transition structure for formation of NiH(CH2CHCH2) and GeH3CH2CHCH2 via gas-phase ligand exchange of Ni(CH2CHCH2)2 with GeH4, singlet PES by ωB97X-D3(BJ) -> distance between the Ni and C atoms of the bond being broken 2.04 angstrom, Ni-C Mayer bond order (breaking bond) 1.12, distance between the Ge and H atoms of the bond being broken 2.35 angstrom, Ge-H Mayer bond order (breaking bond) 0.12, r(Ni–H) for the bond being formed 1.47 angstrom, MBO(Ni···H) for the bond being formed 0.71
rutile titanium(IV) oxide, Ga on the Ti site (GaTi), total spin moment of 1 μB in the 0 charge state and 0 μB in the -1 charge state by HISS (remark: depends on the cell's size) -> mass-weighted atomic displacement between the relaxed 0 and -1 charge states 3.23 amu^½ Å, largest single-atom relaxation between charge states 0 and -1 0.28 angstrom
hydrolysis of the W–O bond in the WO3 cluster model WO2(OH)-OWO2OH by H2O in aqueous solution, pure-water hydrolysis, 3 explicit water molecules added by ωB97M-V/SMD//B3LYP-D4 (remark: this method missed its lab check; includes the metal's uptake of water; the metal may hold too few waters; forms with a further bridge, which can be much lower, were left out) -> reactant-complex free energy at 25 °C, referenced to the free reactants -47.4 kJ mol⁻¹, ΔG‡ (W–O cleavage, 25 °C, vs. separated reactants) -12.1 kJ mol⁻¹, Gibbs free energy change from the separated reactants to the product complex at 25 °C -15.9 kJ mol⁻¹
Ga_Al defect in the topmost plane of the Al-terminated (100) surface of NiAl by rev-vdW-DF2 (remark: this method missed its lab check on pure metals; the clean slab may be magnetic) -> ΔE for host + GaH3(g) → host with Ga in place of one Al + 3/2 H2(g) + Al(s) -1.35 eV
amorphous In-Ga-Zn-O (In:Ga:Zn = 4:1:1), In atom (bonded to 6 O; 3.89 Å from the defect) at an O vacancy with one H 3.2 Å away (charge -1; as H on metal; the missing O was bonded to 2 In, 1 Ga and 1 Zn; the metals nearest to the vacant site are Ga at 1.5 Å, In at 1.9 Å, In at 2.1 Å, Ga at 3.7 Å and In at 3.8 Å) by r2SCAN meta-GGA (remark: such values missed their lab check, which had only other elements; a learned potential made the glass; it may ionize in a larger cell; metals trap two of the electrons, and in HSE06 such forms are almost never as stable as charge +1; includes a lasting rearrangement of the glass) -> C_Q(¹¹⁵In) 195 MHz, asymmetry parameter η of the electric field gradient tensor 0.58
interstitial H near the interface of HfO2/SiO2 on Si(110), 0.6 Å into the Si from interface 1, the upper (110) face of Si against SiO2, bonded to 1 Si at charge +1, bonded to 1 Si at charge -1 by HSE06 hybrid DFT (remark: one site in one model) -> net spin moment of the cell at charge +1 0.00 μB, closest-neighbor bond length of the H atom, to Si, charge state +1 1.536 angstrom, IAO charge on the hydrogen atom (q = +1) -0.14 e
I-covered Rh(100) at a coverage of 10.5 I atoms/nm², starting from the clean surface, A = 1.15 nm² per surface cell by rev-vdW-DF2//r2SCAN+rVV10 (remark: a rebuilt layer, which a real surface needn't reach; r2SCAN+rVV10 missed its lab check on level shifts; r2SCAN+rVV10's magnetism here may be an artefact) -> surface work function 5.63 eV, change in surface work function compared with the surface before modification 0.25 eV
alpha-aluminium oxide, O–La defect pair (O_i–La_Al), +1 charge state, S = 1/2, symmetry close to C1 by HSE06 hybrid DFT -> spin population summed over all Al atoms 0.00 electrons, spin population summed over all La atoms 0.00 electrons, spin population summed over all O atoms 1.00 electrons
single Cd atom on freestanding 1H-MoSe2 monolayer with one Se vacancy in the top Se layer, as adsorbed, incident from above by r2SCAN+rVV10 (remark: this method missed its lab check) -> vertical displacement from the sheet midplane, upward positive 2.00 angstrom
fluorinated monoclinic ZrO2(-111), with 18.0 F per nm², reaction Zr(OiPr)4* → Zr vacancy + Zr(OiPr)4(g) at a top Zr atom (originally bonded to 6 F; already out on the surface, 6.4 Å from its lattice site), in a rebuilt form of the surface, 1.33 nm² cell by r2SCAN+rVV10 (remark: not checked against measurements; includes a rearrangement of the surface; the surface has many rebuilt forms, and lower ones may exist; the surface is metastable, as it has a lower form) -> desorption energy of the etching product 4.14 eV
amorphous In-Ga-Zn-O (In:Ga:Zn = 2:1:3), O atom (bonded to 1 In and 3 Zn; 3.20 Å from the defect) at an O vacancy holding two H (charge 0; as two H on metals; the missing O was bonded to 4 In; nearest metals In at 2.2 Å, In at 2.3 Å, In at 2.4 Å, In at 2.8 Å and Zn at 3.0 Å) by HSE06 on r2SCAN geometries (remark: such values missed their lab check; a learned potential made the glass) -> ¹⁷O quadrupole coupling C_Q (eQV_zz/h) 1.36 MHz
B1 magnesium monoxide, N–Li defect pair (NO–LiMg), charge state +3, Cs symmetry by PBEsol at r2SCAN's lattice -> mean N–O distance (defect N to 2 O neighbours) 1.380 angstrom, mean Li–O distance (defect Li to 3 O neighbours) 1.845 angstrom